Calculated properties

Calculations on PdAu4 [#71] with AM05 yield a calculated energy band gap of 0.00 eV. With DFT (r2SCAN), we obtain for ScPb2TaO6 [I4/m] an average volume per atom of 13.4 Å³/atom. Calculations on Al3N2As [#36] (+2.25% equibiaxial strain in (001), other strain components zero) with DD-r²SCANH yield a calculated energy band gap of 2.91 eV. Calculations on PdIn [#12] with hybrid DFT (HSE06) yield a bulk elastic modulus of 114 GPa.